Computed values

| Crystal | Space group | System | Theory | Remark | Result |
|---|---|---|---|---|---|
| the gas-phase dissociative electron attachment e⁻ + Sn(OEt)4 → Sn(OEt)3 + OEt⁻ | - | - | r²SCAN-D4//ωB97X-D3(BJ) | not checked against measurements | thermochemical onset at 0 K 1.36 eV |
| amorphous gallium-zinc oxide (1:1 Ga:Zn) | - | Zn atom (bonded to 4 O; 3.83 Å from the defect) at an O vacancy (charge 0; the missing O was bonded to 2 Ga and 1 Zn; nearest metals Ga at 1.5 Å, Ga at 1.7 Å, Ga at 3.5 Å, Ga at 3.6 Å and Zn at 3.6 Å) | r2SCAN meta-GGA | not checked against measurements; a learned potential made the glass; includes a lasting rearrangement of the glass; with the core hole its sign may differ | ΔE_B(Zn 1s, initial state) with respect to the pristine-film Zn average -0.33 eV; initial-state chemical shift of the Zn 1s XPS binding energy from the same atom's defect-free value -0.14 eV |
| reaction Hf(cyclo[C(CH2)CHCHCHCH])(MeCp)* → Hf(MeCp)* + cyclo[C(CH2)CHCHCHCH]* on Hf/N-terminated HfN(100) | - | - | rev-vdW-DF2 | this method missed its lab check; an adsorbate's ring lies on the surface, and has nearly left its metal; the barrier may be far too high, as the path may not begin at the reactant's lowest pose; DFT didn't follow the whole path | E_a from the adsorbed reactant 1.51 eV |
| α-cristobalite SiO₂(101) with a single-silanol density of 4.9 nm⁻² | - | reaction O-As(NMe2)2* + H2O → O-As(NMe2)(OH)* + HNMe2 (co-reactant's ligand exchange; following O-H* + As(NMe2)3 → O-As(NMe2)2* + HNMe2; the grafted As is bonded to one O of the surface), 1.63 nm² cell | r²SCAN+rVV10 | - | position of the slab's highest filled level on the vacuum scale following the reaction and release of any volatile product -5.75 eV; vacuum-referenced LUMO level of the slab after the step and desorption of any gaseous product -1.26 eV; μ_after − μ_before for the surface in this step (per cell, outward component, without any gaseous product) 0.10 e Å |
| InAlP₂ | P-4m2, tetragonal | substitutional Gd impurity at the In site (GdIn) | DD-RSH-CAM | - | sole stable charge state 0.00 e |
| amorphous phase of In-Ga-Zn-O with 1:2:1 cation stoichiometry | - | O atom (bonded to 2 In, 1 Ga and 1 Zn; 2.75 Å from the defect) at an O vacancy holding one H (charge +1; as H on metal; the missing O was bonded to 1 In and 2 Zn; nearest metals Zn at 1.9 Å, In at 1.9 Å, Zn at 1.9 Å, Ga at 3.5 Å and Ga at 3.7 Å) | r2SCAN meta-GGA | not checked against measurements; a learned potential made the glass; includes a lasting rearrangement of the glass; without the cell's charged background, about 0.2 eV higher per unit of positive charge; with the core hole its sign may differ | ΔE_B(O 1s, initial state) with respect to the pristine-film O average 0.13 eV; initial-state chemical shift of the O 1s XPS binding energy from the same atom's defect-free value 0.11 eV |
| amorphous gallium-zinc oxide (1:2 Ga:Zn) | - | Ga atom (bonded to 4 O at 1.81 to 1.88 Å) (the higher in coupling of 2 such), defect-free, quenched sample 3 | r²SCAN with semicore states | such values missed their lab check; a learned potential made the glass | C_Q (e²qQ/h) of ⁷¹Ga 12.8 MHz |
| gas-phase reaction In(OH)₂F + H₂O → In(OH)₃ + HF | - | - | collision-limit rate theory on ωB97M-V//ωB97X-D3(BJ) | this method missed its lab check on rates; no saddle was found, and the real rate may be far lower | upper limit to log₁₀ k at 100 °C (high-pressure limit, k in cm³ molecule⁻¹ s⁻¹) -14.2; upper limit to log₁₀ k at 200 °C (high-pressure limit, k in cm³ molecule⁻¹ s⁻¹) -13.2; upper limit to log₁₀ k at 300 °C (high-pressure limit, k in cm³ molecule⁻¹ s⁻¹) -12.6; upper limit to log₁₀ k at 400 °C (high-pressure limit, k in cm³ molecule⁻¹ s⁻¹) -12.1 |
| GaSb | - | Zn–vacancy defect pair (ZnGa–VSb), in its lowest form at each charge | DD-r²SCAN | not checked against measurements | relaxation volume in charge state 0 -16.0 Å3; lowest (most negative or least positive) strain derivative of the formation energy among defect orientations, (001) biaxial tension, q = 0 32 meV/%; largest (most positive or least negative) strain derivative of the formation energy among defect orientations, (001) biaxial tension, q = 0 126 meV/%; lowest slope of formation energy vs. tensile strain among defect orientations, uniaxial stress along [110], charge 0 7 meV/%; dE_f/dε for uniaxial stress ∥ [110] (ε > 0 in tension, q = 0, max. over orientations) 116 meV/% |
| Mo dissolved interstitially in a-SiCN:H with 21% H | - | charge 0, mean over cells' lowest sites | r2SCAN meta-GGA | the glass is a bond-switching model; the guest binds to a flaw of the glass in some cells | QTAIM charge of Mo 0.91 e; total magnetization 1 Bohr magnetons |
| gaseous Ga(CH2SiMe3)Cl2 | - | name: dichloro(trimethylsilylmethyl)gallium | binary-encounter-Bethe (BEB) theory on G0W0 levels//ωB97X-D3(BJ) | this method missed its lab check | peak electron-impact total ionization cross section (TICS) 25.1 Å² |
| gaseous NbCl5(OMe2)⁺ | - | doublet, cation of: pentachloro(dimethyl ether)niobium | ωB97X-D3(BJ) | - | highest Hirshfeld-partitioned spin population at a single Cl center 0.50; Hirshfeld spin population on the dimethyl ether ligand 0.00 |